First-principles data

crystal & theory & remark & electronic reaction energy ΔE_r [eV] & Gibbs free energy of reaction at 200 °C and 1 bar partial pressure of each gas [eV] & Gibbs free energy of reaction at 300 °C and 1 bar partial pressure of each gas [eV] & Gibbs free energy of reaction at 400 °C and 1 bar partial pressure of each gas [eV] \\
\hline
overall Pt(s) deposition reaction from PtF6(g) and Al(CH3)3(g), releasing AlF3(g) and 3 CH3F(g) & r²SCAN+rVV10//rev-vdW-DF2 & this method missed its lab check, putting depositions too far uphill & -11.15 & -12.15 & -12.37 & -12.59 \\
the reaction WF6(g) + 6 Al(CH3)3(g) → W(s) + 6 Al(CH3)2F(g) + 3 C2H6(g) & RPBE//rev-vdW-DF2 & this method missed its lab check, putting depositions too far uphill & -7.44 & -8.23 & -8.44 & -8.64 \\